HSE06 on r2SCAN geometries gives cadmium-doped AlSb (F-43m) with a dopant concentration of 5.4×10²⁰ atoms/cm³ (3.12% of the aluminum replaced) (periodically repeated neutral impurity, at the pure host's r2SCAN+rVV10 lattice constants, SOC not included) (remark: not checked against measurements) an EV − EF of 0.164 eV and an energy difference between the conduction band edge and the Fermi level (Ec − EF) of 1.827 eV.

TASK on r2SCAN geometries predicts that beryllium-doped BP (F-43m) with a dopant concentration of 6.7×10²⁰ atoms/cm³ (1.56% of the boron replaced) (neutral dopants arranged periodically, fixed undoped r2SCAN cell, without spin-orbit interaction) (remark: not checked against measurements) has an E_VBM − EF of the pure host at equal hole concentration with a homogeneous compensating background charge of 0.260 eV.

TASK on r2SCAN+rVV10 geometries predicts that substitutionally doped 2H-WSe2 (P63/mmc, Sb on Se, site fraction 6.25%, N_Sb = 2.0×10²¹ cm⁻³) (bulk layered structure, periodically repeated neutral impurities, r2SCAN+rVV10 lattice of the pure host, spin-orbit coupling not included) (remark: not checked against measurements; the sampled k-points may miss some valleys) has an E_VBM − EF of the pure host at equal hole concentration with a homogeneous compensating background charge of 0.468 eV.